La7SiBi2N2 [I4/mmm, No. 139] was studied in r²SCAN+rVV10, where its mean Bader charge (La) equals 1.30 e, its mean Bader charge (Si) equals -1.99 e, its mean Bader charge (Bi) equals -1.74 e and its mean Bader charge (N) equals -1.81 e.
Within r2SCAN, Co3Ni [Pmm2, No. 25] is found to have a mean Bader charge (Co) of 0.06 e and a mean Bader charge (Ni) of -0.17 e.